Computed values

We ran scalar-relativistic LDA on an isolated pair of neutral Na and Rh atoms (lowest electronic state found, head-on collision, by centre-of-mass energy) (remark: not checked against measurements) and found that its distance of closest approach at 1 eV is 1.786 Å, its distance of closest approach at 3 eV is 1.643 Å, its distance of closest approach at 10 eV is 1.416 Å, its distance of closest approach at 30 eV is 1.198 Å, its distance of closest approach at 100 eV is 0.947 Å and its distance of closest approach at 300 eV is 0.711 Å.